Simulation summary

Ga3AlN2As2 (P3m1) by DFT-PBEsol → N(E) within ~0.2 eV of E_F 0.126 states/eV per atom
MnTa2Fe (P4/mmm) by SevenNet-l3i5 (machine-learned potential) → V/N 14.1 Å3/atom
wurtzite aluminium antimonide (P63mc), -2.25% biaxial strain in (10-10), no Poisson relaxation by DFT (LDA) → energy relative to the unstrained structure 13.02 meV atom⁻¹, average of the two in-plane principal stresses (tension taken as positive) -3.417 GPa
indium(II) telluride, sheet by DFT-r2SCAN → electron affinity 3.78 eV